{"compound": "Cr3 Fe1 Si4", "space_group": "R3, #146", "method": "PBEsol", "volume per atom [Å³ per atom]": 11.6}
{"compound": "Mg4 N4 V1", "space_group": "P-43m, #215", "system": "-1.2% equibiaxial strain in (110)", "method": "HSE06", "highest spin magnetic moment among all atomic sites [Bohr magnetons]": 1.016}
{"compound": "Ga2 O6 Sc1 Y1", "space_group": "P21/c, #14", "system": "-3% equibiaxial strain in (001)", "method": "GLLB-SC", "calculated smallest valence-to-conduction band gap at the same k-point [eV]": 4.949}
{"compound": "Co2 Mg4 O7", "space_group": "Cmc21, #36", "method": "PBE+U", "lattice parameter a [angstrom]": 12.03, "cell length b [angstrom]": 5.299, "c-axis lattice parameter [angstrom]": 8.420}
{"compound": "B2 AlNi", "system": "+4.5% biaxial (111) strain at constant perpendicular cell length", "method": "EAM (force field)", "lowest Γ-point phonon frequency excluding acoustic modes (imaginary reported as negative) [cm⁻¹]": 264.1}
{"compound": "PbSiAs2", "space_group": "R3m", "system": "-0.75% biaxial strain in the (0001) plane", "method": "MACE-MPA-0+D3(BJ) (machine-learned potential)", "lowest Γ-point phonon frequency excluding acoustic modes (imaginary reported as negative) [cm⁻¹]": -29.31}
{"compound": "Nb3MoN4", "space_group": "Pmm2", "method": "r2SCAN", "lattice parameter a [angstrom]": 2.939, "cell length b [angstrom]": 5.716, "c-axis lattice parameter [angstrom]": 5.076, "crystal density [g/cm^3]": 8.386, "average nearest-neighbor distance [angstrom]": 2.208, "d_min(N–first shell) [angstrom]": 2.201}
{"compound": "O5 Si1 Zn3", "space_group": "P4/nmm, #129", "system": "+1% equibiaxial strain in (001)", "method": "PBE0@PBE", "calculated smallest valence-to-conduction band gap at the same k-point [eV]": 4.117}
{"compound": "ordered Mg0.75Zn0.25O", "space_group": "Pmm2, #25", "system": "+0.75% equibiaxial strain in (010)", "method": "HSE06@PBE", "calculated VBM–CBM gap [eV]": 3.59}
{"compound": "C1 Ge2 O6", "space_group": "C222, #21", "method": "PBEsol+D3", "volume per atom [Å³ per atom]": 13.0}
{"compound": "As1 Ga4 P4 Sb1", "space_group": "R3m, #160", "method": "r2SCAN", "DOS within ~0.2 eV of E_F [states/eV per atom]": 0.280}
{"compound": "ordered Ga0.75Al0.25N", "space_group": "Pm, #6", "system": "at p = 4 GPa", "method": "GFN1-xTB (tight binding)", "volume per atom [Å³ per atom]": 12.3}
{"compound": "Ge2STe", "space_group": "Pm", "system": "+4.5% shear strain between [001] and [010]", "method": "WC", "remark": "without LO-TO splitting", "highest optical phonon frequency at Γ [cm⁻¹]": 235}
{"compound": "ordered W0.6Mo0.4", "space_group": "C2/m, #12", "system": "+1% equibiaxial strain in (010)", "method": "PBEsol", "DOS within ~0.2 eV of E_F [states/eV per atom]": 0.530}
{"compound": "ordered Ga0.5Al0.5As", "space_group": "Cm, #8", "system": "+1.6% equibiaxial strain in (100)", "method": "PET-MAD-S 1.6 (machine-learned potential)", "energy relative to the unstrained structure [meV atom⁻¹]": 5.688, "average in-plane stress (tensile positive) [GPa]": 2.419}
{"compound": "Al6 Nb1 Ta2", "space_group": "C222, #21", "method": "PBEsol", "volume per atom [Å³ per atom]": 16.5}